DFT-PBEsol run on Ru60Ta15N25 (amorphous), quenched from the melt (remark: its elements have begun to separate, so it may depend on the cell's size; a learned potential made the glass) finished: shortest Ta–Ta distance = 2.94 Å, min. Ta-to-N NN distance = 1.94 Å, min. Ta-to-Ru NN distance = 2.51 Å, shortest N–N distance = 2.43 Å, min. N-to-Ru NN distance = 1.90 Å, shortest Ru–Ru distance = 2.38 Å